First-principles data

formula	symmetry	case	method	remark	result
Hf2N2Se	P63/mmc, no. 194	-	PBEsol	-	formation energy -1.8 eV/atom
PbSi4C	Imm2	-1.2% uniaxial strain along [010]	optB88-vdW	-	density of states within about 0.2 eV of the Fermi level 0.273 states/eV per atom; energy relative to the unstrained cell 1.154 meV/atom; uniaxial stress, positive in tension -1.546 GPa
Ni4GeSi	P4/mmm	-	r2SCAN+rVV10	-	density of states within about 0.2 eV of the Fermi level 0.363 states/eV per atom
Sc3Co2Ga	P4/mmm	-3.6% uniaxial strain along [001], other dimensions held	r²SCAN	doubtful	energy relative to the unstrained cell 10.86 meV/atom